1. ZrTa2C3 (001) surface (space group I4/mmm, tetragonal), 20.3 Å film: PET-OMAD-S (machine-learned potential) surface energy 1.82 J/m2
2. CuInS2 (010) surface (space group Pna21, orthorhombic), 11.6 Å film: PET-OMat-S (machine-learned potential) surface energy 0.37 J/m2
3. Mg2Ir3Sb (10-10) surface (space group P-3m1, trigonal), 3.8 Å film: DFT-PBEsol surface energy 1.83 J/m2
4. NaAuO2 (100) surface (space group Cmcm, orthorhombic), 3.6 Å film: DFT-PBEsol surface energy 0.19 J/m2
5. SrCaAuN (001) surface (space group Cmcm, orthorhombic), 9.8 Å film: DFT-PBEsol surface energy 0.63 J/m2
6. Nb2RuAl3 (10-10) surface (space group P63/mmc, hexagonal), 8.9 Å film: DFT-HSE06 (remark: doubtful: it includes the strain energy of another functional's geometry) surface energy 1.84 J/m2
7. Nb4VIr5 (101) surface (space group P4/mmm, tetragonal), 11.2 Å film: DFT-HSE06 (remark: doubtful: it includes the strain energy of another functional's geometry) surface energy 2.92 J/m2
8. RhPt2Zn (10-10) surface (space group R-3m, rhombohedral), 7.9 Å film: DFT-PBEsol surface energy 2.00 J/m2
9. Lu2MoO6 (101) surface (space group I-42m, tetragonal), 15.4 Å film: r2SCAN+rVV10 surface energy 1.12 J/m2
10. Cu2SiS3 (010) surface (space group Fdd2, orthorhombic), 16.5 Å film: SG4 (remark: doubtful: it includes the strain energy of another functional's geometry) surface energy 0.43 J/m2
11. HgZn4S2Te3 (space group R3m), (11-20) surface, 8.3 Å film: PET-MAD-S 1.6 (machine-learned potential) surface energy 0.19 J/m2
12. MoPt2 (space group Immm), (100) surface, 9.6 Å film: DFT-HSE06 (remark: doubtful: it includes the strain energy of another functional's geometry) surface energy 2.48 J/m2